Q: What does EAM (force field) give for hcp platinum (P63/mmc, No. 194) (remark: doubtful: it relaxed to a cell whose proportions differ from the given one's by over 8%)?
A: The ΔE vs. FCC is 18.05 meV per atom.

Q: What does GFN1-xTB (tight binding) give for 4H-copper (P63/mmc, No. 194)?
A: The ΔE vs. FCC is 0.24 meV per atom.

Q: What does PBEsol give for alpha-thorium (started as I4/mmm) (remark: doubtful)?
A: The ΔE vs. FCC is -19.45 meV per atom.

Task: estimate the PBEsol result for aluminium (Al) (Im-3m, No. 229) (remark: doubtful).
Answer: ΔE vs. FCC 108.4 meV per atom

Q: What does MEAM (force field) give for hexagonal close-packed nickel?
A: The ΔE vs. FCC is 20.68 meV per atom.

Q: What does PET-MAD-S 1.6 (machine-learned potential) give for 9R elemental lithium?
A: The ΔE vs. FCC is 4.41 meV per atom.

Task: estimate the EAM (force field) result for Ti (Im-3m).
Answer: ΔE vs. FCC 13.35 meV per atom